Calculated properties

Crystal & Space group & Case & Method & Result \\
\hline
C$_{6}$HBr$_{2}$N$_{3}$O$_{6}$ & C2, monoclinic & at 4.5 GPa & HSE06+D3(BJ) & calculated band gap 3.18 eV \\
intermetallic Cu$_{5}$NiSn$_{2}$ & R3m, rhombohedral & - & hybrid DFT (HSE06) & density of states within about 0.2 eV of the Fermi level 0.229 states/eV per atom \\
Ga6 O12 S1 Sr4 & I$\bar{4}$3m, cubic & - & DFT-PBEsol & volume 18.5 Å³/atom \\
potassium lithium hafnium selenide (K$_{2}$Li$_{2}$HfSe$_{4}$) & C2/m, monoclinic & - & hybrid DFT (HSE06) & formation energy -1.47 eV/atom \\